DFT results

LaTe2S (Cmcm)
functional: r2SCAN+D4
calculated band gap: 0.0 eV

SiSbSe3 (R-3)
functional: LDA+SOC
calculated band gap: 0.3 eV

Pt6Ni5Si (Cmmm), (010) surface, 5.8 Å film
functional: DFT (r2SCAN)
calculated band gap: 0.0 eV

Ag2Au3Ba3(010) surface (#63), 11.6 Å thin film
functional: HSE03
calculated band gap: 0.0 eV

Cd2SPo(110) surface (#122), 8.9 Å thin film
functional: HSEsol
calculated band gap: 1.8 eV

Pd3PtW2(110) surface (#25), 4.5 Å thin film
functional: hybrid DFT (HSE06)
calculated band gap: 0.0 eV

Sn2Pd4ScY(11-20) surface (#166), 6.9 Å thin film
functional: OFR2
calculated band gap: 0.0 eV

Ir2Ti2Ca(100) surface (#139), 4.2 Å thin film
functional: TASK
calculated band gap: 0.0 eV